First-principles data

At the PBEsol on HSE06 geometries level, a pair made of Mn at the Ga position and Ca at the Ga position in hexagonal GaN (charge 0, spin 3/2, about Cs symmetry, nucleus: Ca with 4 N at 2.21 to 2.29 Å, part of the defect, 3.17 Å from the atom with the most spin) (remark: the isotropic part lacks core polarization) shows an A_iso(⁴³Ca) of -0.74 MHz and an anisotropic ⁴³Ca hyperfine constant b (A∥ = a + 2b) of 0.06 MHz.
According to DD-PBE0 on HSE06 geometries, a pair made of Sc at the Al position and Ca at the Al position in 2H-AlN (charge +1, spin 1, about Cs symmetry, nucleus: Ca with 5 N at 2.18 to 2.75 Å, part of the defect, 2.22 Å from the atom with the most spin) (remark: the isotropic part lacks core polarization) has an A_iso(⁴³Ca) of -24.4 MHz and an anisotropic ⁴³Ca hyperfine constant b (A∥ = a + 2b) of -3.62 MHz.
According to DD-PBE0 on HSE06 geometries, a pair made of Ta at the Zr position and Ca at the Zr position in monoclinic O2Zr (charge 0, spin 1/2, about C1 symmetry, nucleus: Ca with 7 O at 2.25 to 2.41 Å, part of the defect, 2.28 Å from the atom with the most spin) (remark: this charge is never the stable one; the isotropic part lacks core polarization) has an A_iso(⁴³Ca) of 2.68 MHz and an anisotropic ⁴³Ca hyperfine constant b (A∥ = a + 2b) of -0.20 MHz.
At the DD-PBE0 on HSE06 geometries level, Ca on Hf's site next to N on O's site in monoclinic HfO2 (P21/c) (charge -2, spin 1/2, on the O site with 4 Hf at a mean 2.20 Å, about C1 symmetry, nucleus: Ca with 6 O at 2.18 to 2.36 Å and 1 N at 2.48 Å, part of the defect, 2.48 Å from the atom with the most spin) (remark: the isotropic part lacks core polarization) shows an A_iso(⁴³Ca) of -7.26 MHz and an anisotropic ⁴³Ca hyperfine constant b (A∥ = a + 2b) of -2.65 MHz.